LaCuZnP2 [P3m1], at 600 K by r2SCAN meta-GGA -> median phonon group velocity (heat-carrying modes, minimum-κ direction) 1.9 km s⁻¹, median lifetime of phonons carrying heat along the worst-conducting direction 6.4 ps